- o-hafnium oxide (No. 29), V$_\text{O}^{0}$ center (3-fold site), 24-atom cell, O-rich: r2SCAN meta-GGA (remark: doubtful) formation energy 6.86 eV
- TaMoS3Se (P3m1), neutral Ta vacancy, 24-atom cell, from the pure elements: optB88-vdW (remark: doubtful: it includes the strain energy of another functional's geometry) formation energy 3.83 eV
- wurtzite zinc sulfide, V$_\text{S}^{0}$ center, 36-atom cell, Zn-rich: SevenNet-l3i5 (machine-learned potential) formation energy 2.42 eV
- ordered W$_{0.25}$Mo$_{0.75}$S$_{2}$ (No. 25), V$_\text{S}^{0}$ center (site 1 of 4), 24-atom cell, from the pure elements: PET-OMat-S+D3(BJ) (machine-learned potential) formation energy 3.47 eV
- Al$_{4}$In$_{2}$NP$_{5}$ (No. 1), V$_\text{Al}^{0}$ center (site 3 of 4), 24-atom cell, from the pure elements: r2SCAN meta-GGA formation energy 3.41 eV
- ordered Sb$_{2}$S$_{0.5}$Se$_{2.5}$, S$_\text{Se}^{0}$ center (site 1 of 3) in a sheet, 20-atom cell, from the pure elements: DFT (PBE) (remark: doubtful: it includes the strain energy of another functional's geometry) formation energy -0.06 eV
- Ba$_{2}$O$_{6}$TiZr (No. 225), V$_\text{Zr}^{0}$ center, 40-atom cell, from the pure elements: MACE-MPA-0+D3(BJ) (machine-learned potential) formation energy 14.85 eV
- Al$_{3}$Ga$_{2}$InN$_{6}$ (No. 156), Al$_\text{i}^{0}$ center, 48-atom cell, from the pure elements: PET-OMat-S (machine-learned potential) formation energy 5.17 eV
- LiNaO$_{6}$Ta$_{2}$ (No. 146), V$_\text{Ta}^{0}$ center (site 1 of 2), 40-atom cell, from the pure elements: DFT (PBEsol) formation energy 17.35 eV
- GeN$_{4}$Si$_{2}$ (No. 74), V$_\text{N}^{0}$ center (next to 2 Ge and 2 Si), 28-atom cell, from the pure elements: DFT (PBE) formation energy 3.62 eV
- CdZn5O6 (P3m1), neutral Zn vacancy (site 3 of 5), 36-atom cell, from the pure elements: DFT (PBE) formation energy 5.45 eV
- wurtzite cadmium telluride, Te$_\text{i}^{0}$ center, 36-atom cell, Cd-rich: r2SCAN meta-GGA formation energy 2.85 eV